First-principles data

Crystal; Space group; Functional; Calculated bandgap energy [eV]
indium gallium aluminum antimonide (InGa2AlSb4); Pmn21; r2SCAN+rVV10; 0.43